Calculated properties

Cs3Cu8Se6 (C2/m) / r2SCAN / reflectance (450 nm): 24 % / reflectance (550 nm): 26 % / reflectance (633 nm): 24 % / reflectance (650 nm): 24 %
IrNi2S4 (Imma) / HSE06 / sizes of the largest moments within atomic spheres (Ni): 1.34 μB / sizes of the largest moments within atomic spheres (Ir): 0.17 μB / sizes of the largest moments within atomic spheres (S): 0.12 μB
Tl4K3RbBr8 (R-3m) / r2SCAN+rVV10 / distance to the next valence band: 0.15 eV
Al4Pt3Ni (R3) / r2SCAN / field gradient Vzz (Ni): 0.20 ×10²¹ V/m² / field gradient's asymmetry (Ni): 0.00 / quadrupole coupling size (Ni): 0.781 MHz / highest NQR line (Ni): 0.390 MHz
ZnCuLa3 (Cmcm) / r2SCAN / field gradient Vzz (Cu): -0.26 ×10²¹ V/m² / field gradient's asymmetry (Cu): 0.44 / quadrupole coupling size (Cu): 1.36 MHz / highest NQR line (Cu): 0.704 MHz / field gradient Vzz (Zn): -0.29 ×10²¹ V/m² / field gradient's asymmetry (Zn): 0.06
Cu2MnZrS4 (I-42m) / r2SCAN / electron mass (in the ab plane): 2.2 m_e / electron mass (along c): 1.5 m_e
Sc3ZnO (Cmcm) / r2SCAN / permittivity at 633 nm (ε1): -0.98 / permittivity at 633 nm (ε2): 13
InAuMg (F-43m) / r2SCAN (remark: metallic, and in good metals electrons carry most of the heat) / electronic thermal conductivity by Wiedemann Franz at 300 K: 120 W/(m K) / bulk over shear modulus: 3.17 / longitudinal sound speed: 3.55 km/s / transverse sound speed: 1.68 km/s / mean sound speed: 1.89 km/s / Debye temperature: 199 K / minimum lattice thermal conductivity: 0.48 W/(m K)
Sn2Co2Hf7 (Imm2) / r2SCAN / field gradient Vzz (Co): 6.24 ×10²¹ V/m² / field gradient's asymmetry (Co): 0.47 / quadrupole coupling size (Co): 63.3 MHz / highest NQR line (Co): 13.3 MHz
ordered Mg0.5Cd0.5S (P3m1) / r2SCAN / mean electron effective mass: 0.23 m_e
EuCaCs2Sb2 (P-4m2) / HSE06 / calculated least direct gap: 2.01 eV / calculated band gap with spin-orbit coupling: 1.72 eV
AgBiNiF6 (P-31c) / r2SCAN+U / energy above hull: 99 meV/atom / density: 5.97 g/cm³ / formation energy with spin-orbit coupling: -2.043 eV/atom
Fe2MnF6 (P4_2/mnm) / r2SCAN+U / elastic constant (C11): 119 GPa / elastic constant (C12): 94.6 GPa / elastic constant (C13): 87.1 GPa / elastic constant (C33): 169 GPa / elastic constant (C44): 32.0 GPa / elastic constant (C66): 78.6 GPa
Pt4Pd3W (I4/mmm) / r2SCAN / formation energy: -0.17 eV/atom
BaAsS3 (Pna21) / r2SCAN+rVV10 / band centre from the Fermi level (filled shells, S 3p): -2.27 eV
InLa12Si5 (Immm) / r2SCAN / states at the Fermi level per eV per atom of its element (La 5d): 0.97 / states at the Fermi level per eV per atom of its element (La 4f): 0.081 / states at the Fermi level per eV per atom of its element (In 5s): 0.007 / states at the Fermi level per eV per atom of its element (In 5p): 0.26 / states at the Fermi level per eV per atom of its element (Si 3p): 0.14